| Crystal | Space group | System | Functional | EA [eV] |
|---|---|---|---|---|
| Sb2Te3 | - | sheet | PBE | 4.4 |
| PtS2 | P-3m1 | sheet, 4 layers | LDA | 5.2 |
| Ge2Sb2Se5 | P-3m1 | sheet, 1 layer | LDA | 5.0 |
| chalcopyrite CuInTe2 | - | (110) slab, 4.4 Å slab | RPBE | 3.7 |